A neutral Yb vacancy in YbOCl in R-3m (Yb-rich) was studied in r2SCAN+rVV10, where its defect formation energy without geometry optimisation equals 13.79 eV and its total moment difference (final − initial) equals 0.0 Bohr magnetons.
Within r2SCAN+rVV10, the neutral As vacancy in germanium diarsenide in Pbam, no. 55 (4g site at (0.23, 0.54, 0), under As-rich conditions) is found to have a defect formation energy without geometry optimisation of 2.60 eV and a total moment difference (final − initial) of 1 Bohr magnetons.
Within r2SCAN+rVV10, the neutral Br vacancy in cesium copper bromide CsCu$_2$Br$_3$ in Cmcm, no. 63 (4c site (0, 0.63, 0.25), under Br-rich conditions) is found to have a defect formation energy without geometry optimisation of 3.14 eV and a total moment difference (final − initial) of 1 Bohr magnetons.
The neutral Sn vacancy in tin triphosphide in R-3m, no. 166 (μ_Sn at the Sn-rich limit) was studied in r2SCAN, where its defect formation energy without geometry optimisation equals 1.16 eV.
Within r2SCAN, the neutral O vacancy in η-Ti$_3$NiAl$_2$O (μ_O at the O-rich limit) is found to have a defect formation energy without geometry optimisation of 6.18 eV and a total moment difference (final − initial) of 0.0 Bohr magnetons.
The neutral Al vacancy in Zr-Rh-Al compound Zr$_6$Rh$_7$Al$_{16}$ in Fm-3m, no. 225 (32f (0.34, 0.34, 0.34), under aluminum-rich growth conditions) was studied in r2SCAN, where its defect formation energy without geometry optimisation equals 2.73 eV.
Within r2SCAN, the neutral Ge vacancy in niobium iron germanide NbFeGe in Amm2, no. 38 (2a site (0, 0, 0.59), Ge-rich conditions) is found to have a defect formation energy without geometry optimisation of 2.88 eV and a total moment difference (final − initial) of 0.6 Bohr magnetons.
The neutral Sn vacancy in europium tin phosphide EuSnP in P4/nmm, no. 129 (μ_Sn at the Sn-rich limit) was studied in r2SCAN+rVV10, where its defect formation energy without geometry optimisation equals 1.58 eV and its total moment difference (final − initial) equals -0.3 Bohr magnetons.